Calculated properties

Q: What does PET-OMat-S (machine-learned potential) give for LaZnNiGe₂ (I-4m2)?
A: The formation energy is -0.61 eV atom⁻¹.

Task: estimate the HSE06 hybrid DFT result for LaCe₂Fe₃Ge₉ (Fmm2) (remark: doubtful: it includes the strain energy of another functional's geometry).
Answer: formation energy -0.26 eV atom⁻¹

Task: estimate the GGA-PBEsol result for ZrInTe (I4/mmm).
Answer: formation energy -0.63 eV atom⁻¹

Q: What does r2SCAN meta-GGA give for Ca₂Hf₃O₈ (C2/m)?
A: The formation energy is -3.73 eV atom⁻¹.